Computed values

When Ce1 Rb4 S8 Tb3 in R-3m is calculated with r2SCAN+rVV10, the me* is 0.64 mₑ.
When C6H15NO4 in C2 is calculated with r2SCAN+rVV10, the me* is 4.80 mₑ.
We ran r2SCAN+rVV10 on Cu2 Na2 Np1 Te4 in P-1 and found that its me* is 4.50 mₑ.
We ran r2SCAN+rVV10 on β-triniobium octabromide and found that its me* is 7.20 mₑ.
When Cl8 Ga2 In1 Na1 in P-3 is calculated with r2SCAN+rVV10, the me* is 1.40 mₑ.
We ran r2SCAN+rVV10 on As2 Ba1 Sr2 in P-3m1 and found that its me* is 0.75 mₑ.
We ran r2SCAN+rVV10 on Ag1 Br6 Sr2 Tl1 in R3 and found that its me* is 0.79 mₑ.
We ran r2SCAN meta-GGA on hexagonal trilithium phosphide and found that its me* is 0.32 mₑ.
When NaLiTb2Se4 in Imma is calculated with r2SCAN meta-GGA, the me* is 0.47 mₑ.
In experiments on SnSe2 (P-3m1), the electron mass is 0.4 m_e (single crystal, effective mass, n-type, uncertainty 0.2). When stannic selenide (SnSe2) in Ibam is calculated with r2SCAN+rVV10, the me* is 0.53 mₑ.
We ran r2SCAN+rVV10 on Ge1 Rb1 Te3 V1 in P2_1/m and found that its me* is 6.40 mₑ.
When Co1 O8 P2 Sr1 in C2/m is calculated with r2SCAN+U, the me* is 5.80 mₑ.